Computed values

G0W0@r2SCAN predicts that ordered Sb2Te0.5S2.5 (Pmn2_1) (start: r²SCAN, carriers: electrons) has an electron mass by G0W0, in the lightest direction of 0.25 mₑ, an electron mass by G0W0, in the heaviest direction of 4.26 mₑ, an assured density-of-states mass of the electrons by G0W0 of 1.32 mₑ, a complexity factor of the electrons by G0W0 of 3.2 and an assured complexity factor of the electrons by G0W0 of 3.2.

G0W0@r2SCAN gives Zr2HfSe6 (P-31m) (start: r²SCAN, carriers: electrons) an electron mass by G0W0, in the lightest direction of 0.44 mₑ, an electron mass by G0W0, in the heaviest direction of 1.56 mₑ, an assured density-of-states mass of the electrons by G0W0 of 1.83 mₑ, a complexity factor of the electrons by G0W0 of 5.7 and an assured complexity factor of the electrons by G0W0 of 5.7.

G0W0@r2SCAN gives inverse spinel magnesium orthostannate (Imma) (start: r²SCAN, carriers: electrons) an electron mass by G0W0, in the lightest direction of 0.31 mₑ, an electron mass by G0W0, in the heaviest direction of 0.36 mₑ, an assured density-of-states mass of the electrons by G0W0 of 0.33 mₑ, a complexity factor of the electrons by G0W0 of 1 and an assured complexity factor of the electrons by G0W0 of 1.

G0W0@r2SCAN predicts that 2H-tungsten diselenide (start: r²SCAN, carriers: electrons) has an electron mass by G0W0, in the lightest direction of 0.52 mₑ, an electron mass by G0W0, in the heaviest direction of 0.53 mₑ, an assured density-of-states mass of the electrons by G0W0 of 1.68 mₑ, a complexity factor of the electrons by G0W0 of 5.7 and an assured complexity factor of the electrons by G0W0 of 5.7.

G0W0@r2SCAN predicts that ZnGa2SnAs4 (I-42m) (start: r²SCAN, carriers: electrons) has an electron mass by G0W0, in the lightest direction of 0.05 mₑ, an electron mass by G0W0, in the heaviest direction of 0.06 mₑ, an assured density-of-states mass of the electrons by G0W0 of 0.05 mₑ, a complexity factor of the electrons by G0W0 of 0.9 and an assured complexity factor of the electrons by G0W0 of 0.9.